At the r2SCAN+U+rVV10 level, NaMnCl₄ (C2/c, monoclinic) shows a V_zz(Na) of -0.58 ×10²¹ V/m², a Na-site field-gradient asymmetry parameter of 0.50, an unsigned quadrupole coupling constant (QCC) of Na of 1.45 MHz, a position of the highest-frequency peak in the sodium NQR spectrum of 0.754 MHz, a V_zz(Mn) of 1.32 ×10²¹ V/m² and a Mn-site field-gradient asymmetry parameter of 0.84. At the r²SCAN level, Ca₃Pt₄Cd₈ (Fm3̄m, cubic) shows a modulus of rigidity of 26.8 GPa, a Young's modulus of 72.9 GPa, a Poisson's ratio of 0.36, a ρ_calc of 9.62 g/cm3, a bulk modulus B of 86.8 GPa and an elastic anisotropy (universal index) of 1.8. According to r2SCAN+rVV10 shifted to the HSE06 gap, AsPSe₃ (Ima2, orthorhombic) has a refractive index at 589 nm for light polarized along a of 2.23, a n_b(589 nm) of 2.63 and a n (E ∥ c, λ = 589 nm) of 3.12. At the r²SCAN level, ScHfCoZn (P4mm, tetragonal) shows a total DOS at the Fermi energy calculated with SOC of 0.53 per eV per atom and an E_coh with spin-orbit coupling of 4.39 eV/atom.